amorphous indium gallium oxide with an atomic In:Ga ratio of 2:1, O atom (bonded to 2 In and 1 Ga at 1.90 to 2.18 Å), sample 3, generated by quenching, no defect introduced
functional: DFT (r2SCAN)
remark: such values missed their lab check; a learned potential made the glass
¹⁷O quadrupolar coupling constant C_Q: 3.58 MHz
asymmetry ηQ of the quadrupole coupling tensor: 0.69

amorphous gallium zinc oxide with an atomic Ga:Zn ratio of 1:5, O atom (bonded to 1 Ga and 2 Zn at 1.81 to 1.96 Å), sample 4, generated by quenching, no defect introduced
functional: DFT (r2SCAN)
remark: such values missed their lab check; a learned potential made the glass
¹⁷O quadrupolar coupling constant C_Q: 4.60 MHz
asymmetry ηQ of the quadrupole coupling tensor: 0.88

AuAl₂ [Fm-3m, #225], isolated 1.06 nm thick (110) slab, number of atomic layers N = 5
functional: DFT (r2SCAN)
g(EF), electronic density of states per atom at the Fermi level: 0.381 states/(eV atom)

Si(111), with one OH on each top Si atom, ordered monolayer of the aminosilane C22H49NSi (O-H* + R-SiMe2(NMe2) → O-SiMe2R* + HNMe2, R = octadecyl), 2.23 molecules per nm², 2 per cell
functional: rev-vdW-DF2
remark: this kind of calculation missed its lab check
coating thickness t (highest atom of the surface before coating to highest atom of the monolayer, H ignored): 11.8 Å

α-cristobalite SiO₂(101) surface with 4.9 single silanol groups per nm², band of the antisymmetric deformation of CH3 bonded to N (the higher in wavenumber of 2 such; one mode per cell) at the reacting site before the step O-Hf(NEtMe)(OH)2* + H2O → O-Hf(OH)3* + HNEtMe (earlier: Hf(NEtMe)4 binds at O-H and loses NEtMe as HNEtMe, then H2O replaces the grafted group's NEtMe with OH, releasing HNEtMe (twice)), 1.6 nm² per periodic cell
functional: rev-vdW-DF2
remark: such values missed their lab check in r2SCAN+rVV10
harmonic vibrational wavenumber ν̃: 1455 cm-1

Ge, Pd substitutional, N↑ − N↓ equivalent to 1 μB at q = +1 and 0 μB at q = 0
functional: DFT (r2SCAN)
remark: the spin is unsure; one charge would lose its carrier to a band
mass-weighted structural difference ΔQ = (Σ mi ΔR_i²)^½ between charge states +1 and 0: 2.94 amu^½ Å
peak atomic displacement for the +1/0 charge-state pair: 0.11 Å

amorphous In-Ga oxide (In:Ga = 3:1), 13 non-hydroxyl O atoms (those within 4 Å of the defect) at interstitial H (charge -1; as a hydroxyl; nearest metals Ga at 2.3 Å, In at 2.7 Å, In at 2.8 Å, In at 2.9 Å and In at 3.1 Å)
functional: DFT (r2SCAN)
remark: not checked against measurements; a learned potential made the glass; metals trap two of the electrons, and in HSE06 such forms are almost never as stable as charge +1; includes a lasting rearrangement of the glass; without the cell's charged background, about 0.2 eV higher per unit of positive charge
average initial-state O 1s BE shift vs. the same atoms in the defect-free cell: -0.15 eV

clean (1-102)-oriented α-Al₂O₃ surface, surface O atom (bonded to H and 3 Al; donating an H bond to S; 0.1 Å above the adsorbate-free surface's top heavy atom) beside reacted EtSH (split into C2H5S (on Al) and H (on O)), adsorbed at an areal density of 0.82/nm²
functional: r2SCAN on r2SCAN+rVV10 geometries
remark: other products may be lower
Bader charge on O in the ground state: -1.57 e
O Bader charge (core-hole state, incl. hole charge): -0.94 e

AlN, Hf-Y pair (Hf_Al–Y_Al), charge 0, spin 1/2, about C1 symmetry, nucleus: Y with 5 N at 2.16 to 2.99 Å, part of the defect, 3.1 Å from the atom with the most spin
functional: DD-PBE0 on HSE06 geometries
remark: hardly checked against measurements for such a metal; the isotropic part lacks core polarization
isotropic HFCC of ⁸⁹Y: -25.0 MHz
A_dip(⁸⁹Y) (A∥ = A_iso + 2A_dip): -11.1 MHz

threefold-coordinated Si atom with one dangling bond and three O neighbours, near the interface between SiO₂ and Si(110), 4.3 Å into the amorphous SiO2 from interface 2, total charge 0, reaction: Si• + NH3 → Si-NH2 + H
functional: RPBE + transition-state theory with a kT/h prefactor
remark: one path at one site in one model; the bonds that change differ from those named; not checked against measurements
log10 k_−1 (k_−1 in s⁻¹, reverse step, ZPE-corrected) at 125 °C: 10.7
log10 k_−1 (k_−1 in s⁻¹, reverse step, ZPE-corrected) at 400 °C: 11.8

free-standing Hf₀.₅Zr₀.₅O₂ slab (parent phase: polar orthorhombic Pca21, orientation: (001), cation layers: 6), polar axis c, Hf and Zr in alternate planes, 1×2 cell, with 2 × (OH⁻ added on the positive face and H⁺ added on the negative face), doped with 1 Ta for Hf and 1 N for O per 53 Å² cell, dopants in the outermost cation layer at the polarization's positive face
functional: r2SCAN on r2SCAN+rVV10 geometries
remark: not checked against measurements; includes a lasting rearrangement of the host
ΔE_sol for host + monoclinic TaON → doped host + monoclinic HfO₂: -0.968 eV per Ta

amorphous 3:1:2 indium-gallium-zinc oxide, O atom (bonded to 3 In and 1 Zn; 3.47 Å from the defect) at interstitial H (charge -1; as a hydroxyl; nearest metals Zn at 2.6 Å, In at 2.8 Å, Ga at 2.8 Å, In at 2.8 Å and Zn at 2.9 Å)
functional: HSE06 on r2SCAN geometries
remark: such values missed their lab check; a learned potential made the glass; it may ionize in a larger cell; metals trap two of the electrons, and in HSE06 such forms are almost never as stable as charge +1
¹⁷O quadrupolar coupling constant C_Q: 4.18 MHz

defect complex of an oxygen vacancy and an added hydrogen atom near the a-HfO₂/a-SiO₂ heterointerface, 2.0 Å from interface 1 on the amorphous HfO₂ side
functional: hybrid DFT (HSE06)
remark: one site in one model
total spin magnetic moment (q = -3): 0.00 μB
shortest interatomic distance from the H atom to a bonded neighbour, Hf, charge state -3: 1.879 Å
Q(H) from IAO analysis, charge state -3: -0.19 e

amorphous Ga₂O₃, Ga atom (bonded to 4 O; 2.67 Å from the defect) at an O vacancy (charge 0; the missing O was bonded to 2 Ga; nearest metals Ga at 1.4 Å, Ga at 1.6 Å, Ga at 2.7 Å, Ga at 3.6 Å and Ga at 3.6 Å)
functional: HSE06 on r2SCAN geometries
remark: such values missed their lab check; a learned potential made the glass; the sign means little, as η is near 1
⁷¹Ga C_Q: -21.7 MHz

a Si vacancy near the interface of HfO2/SiO2 on Si0.75Ge0.25(001) strained to Si, 3.1 Å into the Si0.75Ge0.25 from interface 1, the upper (001) face of Si0.75Ge0.25 against SiO2
functional: TASK
remark: one site in one model; shallow levels aren't counted; the defect moves or rebonds away from this site
energetically favoured charge state with EF at the top of the Si₀.₇₅Ge₀.₂₅ valence band: 0.00 e
equilibrium charge state with EF at the conduction band edge of Si₀.₇₅Ge₀.₂₅: -2 e

wurtzite AlN with Ca on 16.7% of the cation sites and Hf on 16.7% of the cation sites, (0001) film at +3% biaxial strain, one quasi-random Al32Ca8Hf8N48 cell, uniform polarization reversal through the layered hexagonal structure
functional: HSE06 on r2SCAN+rVV10 geometries
theoretical band gap (at the transition state): 1.9 eV

atomic P adsorbate on the Ru(10-11) slab, P at 1.5 at./nm², strongest binding site
functional: rev-vdW-DF2
maximum displacement of the host atoms: 0.08 Å
E_strain(host): 0.14 eV

an antiparallel bilayer of MgBr2 on HfSe2 in AbC CbA stacking, sites lettered from the bottom, anions in capitals, strained to a common lattice
functional: HSE06-D3(BJ) on r2SCAN+rVV10 geometries
remark: not checked against measurements
electrostatic potential offset between vacuum plateaus (top minus bottom): 67.3 mV

gaseous Cr(CO)4(CNMe), name: tetracarbonyl(methyl isocyanide)chromium
functional: B2GP-PLYP-D3(BJ)//ωB97X-D3(BJ)
remark: not checked against measurements; the double hybrid and the other functionals disagree; a ground state's spin is unsure; spin-contaminated; this method's vertical and adiabatic electronic energies are in an impossible order, so at least one is poor
AIE: 8.43 eV

reaction AlH(CH₃)₂* → Al(CH₃)₂* + H* on Al-terminated RuAl(100) precovered with 11.2 CO per nm², slab cell with a surface area of 1.07 nm²
functional: harmonic transition-state theory on RPBE//rev-vdW-DF2
remark: the surface itself rearranges; the layer rearranges into a higher form than its reference, and a lower one may exist
common logarithm of the reaction probability per surface collision from the gas phase at 300 °C, layer blocking not included: -38.8

amorphous 3:2:1 indium-gallium-zinc oxide, H atom (of a hydroxyl; nearest O at 0.990 and 1.90 Å; its O has Ga at 1.95 Å (which has 4 O), In at 2.20 Å (5 O), In at 2.35 Å (6 O)) at interstitial H (charge +1; as a hydroxyl; nearest metals Ga at 2.4 Å, In at 2.5 Å, In at 2.8 Å, In at 2.9 Å and In at 3.0 Å)
functional: DFT (r2SCAN)
remark: such values missed their lab check, which had only other elements; a learned potential made the glass
²H C_Q: 0.224 MHz
asymmetry ηQ of the quadrupole coupling tensor: 0.07

reaction of HCl with AlF₂(H₂O)–NHAl(OH)₂(H₂O) (model compound for AlN) that cleaves the Al–N linkage in aqueous solution, route starting with metal binding of the new group, in 1 M pre-associated etchant with 3 extra explicit solvent waters
functional: ωB97M-V/C-PCM//B3LYP-D4
remark: this method missed its lab check; the metal has fewer neighbors than in many solids, so may react far more easily than its film; the metal may hold too few waters; ωB97M-V's barriers on metals are below measured ones; forms with a further bridge, which can be much lower, were left out
ΔG‡(25 °C, largest rise from reactants or any earlier minimum): 69.1 kJ/mol
log10 of the pseudo-first-order Eyring rate constant per bond in s⁻¹ at 25 °C and 1 mol/L preassociated etchant: 0.7

(001) facet of SnF₄, reaction Sn(OCH3)* + F* + Si(CH3)3(OCH3)(g) → Sn(OCH3)2* + SiF(CH3)3(g) at a top Sn atom (originally bonded to 6 F), 1.65 nm² slab cell
functional: ωB97M-V//r2SCAN+rVV10
remark: not checked against measurements
ligand uptake energy (negative = exothermic): -0.39 eV

an extra La atom in amorphous MoN, relaxed from the largest voids, mean over sites
functional: DFT (r2SCAN)
remark: this method missed its lab check; a learned potential made the glass; an estimate, as the glass settled further at some sites; some hops end in hardly any well; single hops understate the barrier to diffusion
saddle-point energy of the lowest-barrier hop relative to bulk La: 0.64 eV